{"formula": "O9Sr3Ta2Ti", "sg": "P-3m1", "case": "neutral missing O atom (VO) (next to 1 Ta and 1 Ti), supercell of 30 atoms", "xc": "HSE06", "density of states within about 0.4 eV of the Fermi energy [states/eV per atom]": 0.267}
{"formula": "Cd2Pt2SiGe", "sg": "Pmc21", "xc": "WC", "calculated E_gap [eV]": 0.00}
{"formula": "Cu3Si2Sr", "sg": "P63/mmc", "case": "As substitutional on Si (AsSi), substituted fraction x = 1/12", "xc": "PET-OMat-S (machine-learned potential)", "substitutional energy [eV]": -0.36}
{"formula": "AgBiSnS4", "sg": "Imma", "case": "Si substituting for Sn, 1 in 4", "xc": "GW (G0W0@r2SCAN)", "calculated largest eigenvalue gap in the neighborhood of the Fermi level [eV]": 0.787, "calculated E_LUMO − E_HOMO [eV]": 0.787}
{"formula": "GePb3Se2Sn4Te6", "sg": "Pm", "xc": "PET-MAD-S 1.6 (machine-learned potential)", "polycrystalline transverse sound velocity [km/s]": 1.501, "Debye characteristic temperature from elastic data [K]": 155.8}
{"formula": "kingstonite (Rh3S4)", "xc": "HSE06", "density of states within about 0.4 eV of the Fermi energy [states/eV per atom]": 0.162}
{"formula": "hexagonal CW", "case": "Nb substitutional on W (NbW), substituted fraction x = 1/18", "xc": "HSE06", "density of states within about 0.4 eV of the Fermi energy [states/eV per atom]": 0.147}
{"formula": "ordered Ga0.625Al0.375P", "sg": "Pmm2", "case": "neutral missing P atom (VP) (site 2 of 5), supercell of 32 atoms", "xc": "WC", "remark": "doubtful: the moment doesn't fit the electron count, so bands are partly filled on this k-mesh", "total magnetic moment per cell [μ_B]": 0.887, "maximum spin magnetic moment on a single atom [μ_B]": 0.179}
{"formula": "anatase (O2Ti)", "case": "Ru substitutional on Ti (RuTi), substituted fraction x = 1/10", "xc": "PBEsol", "substitutional energy [eV]": 7.43}
{"formula": "ordered HfS1.2Se0.8", "sg": "C2/m", "xc": "rVV10", "remark": "doubtful", "electron band mass [m₀]": 0.58}
{"formula": "ordered K0.6Na0.4I", "sg": "Immm", "xc": "HSE12s", "calculated lowest direct band-gap energy E_dir [eV]": 4.684, "orientationally averaged effective hole mass (harmonic average) [m₀]": 1.309}
{"formula": "Au8Ga2Mg", "sg": "P-1", "case": "neutral Ga interstitial (Ga_i), 33-atom supercell, elemental reference states", "xc": "WC", "remark": "doubtful: it includes the strain energy of another functional's geometry", "E_f [eV]": 0.88}
{"formula": "IrLa4Ru(1 0 0) slab", "sg": "Cmmm", "case": "4.7 Å thick", "xc": "PET-OMat-S (machine-learned potential)", "specific surface energy [J/m2]": 0.65}
{"formula": "CN2Ni", "sg": "Cmcm", "case": "neutral C-on-Ni antisite (CNi), supercell of 32 atoms", "xc": "PBEsol+DMFT", "maximum PM-phase persistent d-shell moment [μ_B]": 1.769, "largest instantaneous d-shell moment m_inst [μ_B]": 1.842}
{"formula": "BeGeK2Te4", "sg": "I-4", "case": "neutral missing Ge atom (VGe), 32-atom supercell, elemental reference states", "xc": "r2SCAN+rVV10", "remark": "doubtful: it includes the strain energy of another functional's geometry", "E_f [eV]": 1.90}
{"formula": "Bi3Li12O16Ta", "sg": "R3m", "xc": "HSE06", "electron band mass [m₀]": 0.69}
{"formula": "C5N3Zr8", "sg": "R-3m", "case": "B substitutional on N (BN), substituted fraction x = 1/6", "xc": "SevenNet-l3i5 (machine-learned potential)", "substitutional energy [eV]": 2.49}
{"formula": "Ag8Ir", "sg": "I4/mmm", "xc": "PBEsol", "density of states within about 0.4 eV of the Fermi energy [states/eV per atom]": 0.469}
{"formula": "FeB-type GeZr", "case": "Ta substitutional on Zr (TaZr), substituted fraction x = 1/16", "xc": "PET-MAD-S 1.6 (machine-learned potential)", "substitutional energy [eV]": 1.66}
{"formula": "TiMo2Se2Te4", "sg": "P3m1", "case": "neutral Te vacancy (site 1 of 4), 36-atom cell", "xc": "rVV10", "remark": "doubtful", "total magnetic moment per cell [μ_B]": 0.249, "maximum spin magnetic moment on a single atom [μ_B]": 0.104}
{"formula": "ScTiNi4Al2", "sg": "P4/mmm", "xc": "r2SCAN", "density of states within about 0.4 eV of the Fermi energy [states/eV per atom]": 0.643}
{"formula": "Cd4Hg2Se5Te", "sg": "Cm", "xc": "HSE06", "heat of formation [eV/atom]": -0.58}
{"formula": "FSeY", "sg": "P63/mmc", "xc": "vdW-DF-cx", "remark": "doubtful: it includes the strain energy of another functional's geometry", "heat of formation [eV/atom]": -3.00}
{"formula": "Sr8Sb5Te", "sg": "I-4", "case": "neutral Sr vacancy (site 1 of 2), 28-atom cell", "xc": "PBEsol", "density of states within about 0.4 eV of the Fermi energy [states/eV per atom]": 0.645}